First-principles data

In/La co-substituted wurtzite AlN with cation-site fractions of 16.7% In and 16.7% La (cell relaxed to zero stress, single Al₃₂In₈La₈N₄₈ SQS, lowest-energy polarization inversion path found with no imposed uniformity, 48 f.u.) was studied in r2SCAN+rVV10 (remark: not checked against measurements), where its switching barrier equals 46.4 meV per formula unit. Within HSE06 on r2SCAN+rVV10 geometries, polar Pca2₁ HfO₂ containing Be on 3.12% of cation sites together with compensating O-site vacancies on 1.56% of O sites (ε = -2% (biaxial), (111) film, Hf₃₁BeO₆₃ SQS supercell, uniform P reversal, oxygen moving across the cation planes via a Pbcm structure) (remark: not checked against measurements) is found to have a switching barrier of 170.3 meV per formula unit. Within GGA-PBEsol, polar Pca2₁ Hf₀.₅Zr₀.₅O₂ containing Ba on 3.12% of cation sites together with compensating O-site vacancies on 1.56% of O sites ((111) film, 0% biaxial strain, Zr₁₆Hf₁₅BaO₆₃ SQS cell, homogeneous polarization switching via the tetragonal phase) (remark: not checked against measurements) is found to have a switching barrier of 64.7 meV per formula unit, an energy of the reversed state relative to the start, with the dopants left in place of 47.1 meV per formula unit and a spontaneous polarization (half the charge switched along c) of 48.8 μC/cm². wurtzite ZnO with Co on 4.17% of the cation sites (stress-free, one quasi-random Zn46Co2O48 cell, lowest unconstrained path found for polarization reversal in 48 formula units) was studied in DFT-LDA (remark: not checked against measurements; a structure has almost no gap, so the k-mesh may be too coarse), where its switching barrier equals 65.4 meV per formula unit. Within HSE06 on r2SCAN+rVV10 geometries, Mg/Hf co-substituted wurtzite GaN with cation-site fractions of 8.33% Mg and 8.33% Hf ((0001) film biaxially strained by +2%, one Ga₄₀Mg₄Hf₄N₄₈ SQS, P reversal in 48 f.u., lowest path found, path unconstrained) (remark: not checked against measurements) is found to have a switching barrier of 87.3 meV per formula unit. Within GGA-PBEsol, polar orthorhombic (Pca21) ZrO₂ with Se on 1.56% of the anion sites (Zr₃₂O₆₃Se simulation cell under stress-free conditions, homogeneous 180° switching through the Pbcm structure with oxygen crossing the metal-atom planes) (remark: not checked against measurements) is found to have a switching barrier of 114.0 meV per formula unit, an energy of the reversed state relative to the start, with the dopants left in place of 0.1 meV per formula unit and a spontaneous polarization (half the charge switched along c) of 62.9 μC/cm². polar Pca2₁ ZrO₂ containing Ba on 6.25% of cation sites together with compensating O-site vacancies on 3.12% of O sites ((001) film biaxially strained by 0%, one Zr₃₀Ba₂O₆₂ SQS, P reversal in 32 f.u., lowest path found, path unconstrained) was studied in r2SCAN meta-GGA (remark: not checked against measurements), where its switching barrier equals 28.5 meV per formula unit. the polar Pca2₁ phase of Hf₀.₅Zr₀.₅O₂ doped with N on 3.12% of anion sites and compensated by vacancies on 1.56% of O sites ((111) film, -2% biaxial strain, Hf₁₆Zr₁₆O₆₁N₂ SQS cell, homogeneous polarization switching via the tetragonal phase) was studied in GGA-PBEsol (remark: not checked against measurements; the tetragonal structure is distorted), where its switching barrier equals 44.7 meV per formula unit, its energy of the reversed state relative to the start, with the dopants left in place equals 25.1 meV per formula unit and its spontaneous polarization (half the charge switched along c) equals 52.7 μC/cm². Within GGA-PBEsol, ZrO₂ in the polar orthorhombic Pca2_1 phase ((011) film at -1% in-plane biaxial strain, single-domain switching, cross-plane oxygen motion through Pbcm) (remark: not checked against measurements) is found to have a switching barrier of 135.4 meV per formula unit and a spontaneous polarization (half the charge switched along c) of 65.3 μC/cm². Within r2SCAN meta-GGA, polar orthorhombic (Pca21) Hf0.5Zr0.5O2 with Mg on 6.25% of the cation sites and W on 6.25% of the cation sites (stress-free, one quasi-random Hf14Zr14Mg2W2O64 cell, uniform polarization reversal through the tetragonal structure) (remark: not checked against measurements; the tetragonal structure is distorted) is found to have a switching barrier of 40.1 meV per formula unit, an energy of the reversed state relative to the start, with the dopants left in place of -2.6 meV per formula unit and a spontaneous polarization (half the charge switched along c) of 50.4 μC/cm². Within r2SCAN+rVV10, vacancy-compensated La-doped Pca2₁ HfO₂ (La on 6.25% of cation sites, vacancies on 1.56% of O sites) with the dopants filling adjacent cation planes normal to b in turn (homogeneous switching via polar/spacer layer exchange, stress-free Hf₃₀La₂O₆₃ cell) (remark: not checked against measurements; another path to the same state is lower) is found to have a switching barrier of 97.3 meV per formula unit. Within DFT-LDA, cation–anion codoped Pca2₁ ZrO₂ (Al on 6.25% of cation sites, H on 3.12% of anion sites) (stress-free cell, one SQS of composition Zr₃₀Al₂O₆₂H₂, uniform +P to -P reversal, polar ↔ spacer layers) (remark: not checked against measurements) is found to have a switching barrier of 39.7 meV per formula unit, an energy of the reversed state relative to the start, with the dopants left in place of 31.5 meV per formula unit and a spontaneous polarization (half the charge switched along c) of 49.6 μC/cm². Within r2SCAN+rVV10, ZnS (wurtzite), Ca content 4.17% of cation sites (cell relaxed to zero stress, single Zn₄₆Ca₂S₄₈ SQS, lowest-energy polarization inversion path found with no imposed uniformity, 48 f.u.) (remark: not checked against measurements) is found to have a switching barrier of 79.0 meV per formula unit. wurtzite Zn₀.₆₇Mg₀.₃₃O with 8.33% of the anions replaced by S (σ = 0, Zn₃₂Mg₁₆O₄₄S₄ SQS (one configuration), homogeneous P reversal, wurtzite → h-BN-like → inverted wurtzite) was studied in r2SCAN+rVV10 (remark: not checked against measurements), where its switching barrier equals 95.1 meV per formula unit, its energy of the reversed state relative to the start, with the dopants left in place equals 7.1 meV per formula unit and its spontaneous polarization (half the charge switched along c) equals 80.1 μC/cm². polar orthorhombic (Pca21) HfO₂ with La on 6.25% of the cation sites and Ta on 6.25% of the cation sites ((001) film biaxially strained by -2%, one Hf₂₈La₂Ta₂O₆₄ SQS, P reversal in 32 f.u., lowest path found, path unconstrained) was studied in GGA-PBEsol (remark: not checked against measurements), where its switching barrier equals 32.4 meV per formula unit. Within DFT-LDA, polar orthorhombic (Pca21) ZrO₂ with La on 6.25% of the cation sites and Nb on 6.25% of the cation sites ((001) film biaxially strained by -2%, one Zr₂₈La₂Nb₂O₆₄ SQS, P reversal in 32 f.u., lowest path found, path unconstrained) (remark: not checked against measurements) is found to have a switching barrier of 10.2 meV per formula unit.